Computed values

[r2SCAN+rVV10] MgCd2ZnTe4 (I-4): bulk modulus B = 44 GPa
[DFT (r2SCAN)] Gd3InSi (Cmmm), (110) surface: work function Φ = 3.38 eV
[r2SCAN+rVV10] Ba3Zn5 (P63/mmc): shear modulus μ = 15 GPa, Young's modulus E = 39 GPa
[DFT (r2SCAN)] Co7NiSi16 (Fm-3m): calculated VBM–CBM gap = 0.00 eV
[DFT (r2SCAN)] (001)-oriented Na2CdGeS4 surface (I-4): surface energy = 0.44 J/m²
[DFT (r2SCAN)] Zr6AlO (R-3): Wulff shape elongation = 1, Wulff shape flatness = 1.04, dominant facet family's share of the equilibrium crystal shape (ECS) area = 40 %, Wulff-averaged surface energy = 1.687 J/m², energy of formation of a 5 nm nanocrystal = -0.561 eV/atom, sphericity of the Wulff shape = 0.95
[DFT (r2SCAN)] Ag8MnGa7O16 (C2/m) (remark: the magnetic order is undecided): total magnetic moment per atom = 0.12 μB/atom
[DFT (r2SCAN)] NaIr2O6 (P-31m) (remark: the magnetic order is undecided): maximum on-site magnetic moment = 0.19 μ_B, magnetic polarization J = 0.00 T, absolute value of the spin polarization at EF = 0.00 %, lowest energy among non-FM spin configurations, referenced to FM = -3 meV per magnetic atom
[r2SCAN+rVV10] (100)-oriented Ag2SnSeS2 surface (Cmc21), atoms: as cut: semi-local DFT ionization potential (IP) = 5.10 eV, semi-local DFT electron affinity (EA) = 4.58 eV
[DFT (r2SCAN)] La3NiZn3 (Cmcm): E_form = -0.31 eV/atom
[r2SCAN+rVV10] (101)-oriented SbPO2F6 surface (P-1): VBM depth below vacuum = 10.24 eV
[r2SCAN+U] Sr16FeCr7Sb8O48 (I4/m): E_form = -2.60 eV/atom
[DFT (r2SCAN)] antiperovskite Nd3SnN (Pm-3m): V/N = 25.0 A^3/atom
[DFT (r2SCAN)] (10-10)-oriented Y2InS surface (P63/mmc) (remark: on (10−10), with the saddle 0.09 eV below the gas): r2SCAN NH3(g) dissociative chemisorption barrier = 0.00 eV
[r2SCAN+rVV10] (101)-oriented CrTaSe5 surface (P21/m): surface energy = 0.33 J/m²
[hybrid DFT (HSE06)] β-GaO(OH): calculated VBM–CBM gap = 5.30 eV [lab value: GaO(OH) (α, orthorhombic, Pnma): optical gap 5.27 eV (direct allowed, sol-gel film on quartz annealed at 300 C, UV-VIS absorption)]
[DFT (r2SCAN)] Fe5Ni7 (P4/mmm): Wulff-averaged surface energy = 2.45 J/m², Wulff shape flatness = 1.02, Wulff shape elongation = 1, sphericity of the Wulff shape = 0.95, energy of formation of a 5 nm nanocrystal = 0.104 eV/atom
[PET-MAD, by classical dynamics at 300 K] Ti2Pd9Bi (P4/mmm), temperature: 1200: linear CTE at 300 K (MD, universal potential) = 16.3 ×10⁻⁶ K⁻¹
[RPBE] Hf2Ge (I4/mcm), (112) surface: RPBE E_ads(H2O, molecular) = -0.68 eV
[DFT (r2SCAN)] (10-11)-oriented Hf2GeN surface (P63/mmc): work function Φ = 3.73 eV
[r2SCAN+rVV10] Ca4ZnO5 (R-3m): calculated density = 3.99 g/cc, energy above the lowest-energy combination of other phases = 48 meV/atom, cohesive energy Ec = 5.39 eV/atom
[DFT (r2SCAN)] TcIr7 (Fm-3m): shear modulus μ = 241 GPa, Young's modulus E = 595 GPa
[DFT (PBEsol)] Ni3In (Pm-3m): calculated density = 9.67 g/cc, energy above the lowest-energy combination of other phases = 41 meV/atom, density of states at the Fermi energy = 1.02 per eV per atom
[DFT (r2SCAN)] beta-PtO2 (Pnnm), hydrogen interstitial (remark: may include the filling of a band, with a doubt in its output): interstitial hydrogen binding energy = 0.07 eV
[DFT (r2SCAN)] MnBe8Sn3Si4P16 (I-4): E_form = -0.33 eV/atom
[hybrid DFT (HSE06)] La2GaN3 (C2/c): calculated VBM–CBM gap = 2.64 eV
[DFT (r2SCAN)] (001)-oriented Sr2ZnAl surface (Amm2): surface energy = 0.40 J/m²
[DFT (r2SCAN)] Pt7Sn8MoS8 (P1): total magnetic moment per atom = 0.00 μB/atom
[r2SCANh] Ag3PO4 (P-43n): calculated minimum direct band gap = 1.60 eV, calculated band gap with SOC = 1.46 eV, calculated density = 6.39 g/cc, energy above the lowest-energy combination of other phases = 5 meV/atom [lab value: density 6.37 g/cm³ (cubic, 298 K)]
[rev-vdW-DF2] (20-1)-oriented Ta2Te3 surface (C2/m): work function Φ = 4.83 eV
[DFT (r2SCAN)] InHf6N3 (P21/m): E_form = -1.20 eV/atom
[DFT (r2SCAN)] (311)-oriented V2MoRe surface (Fm-3m): work function Φ = 3.96 eV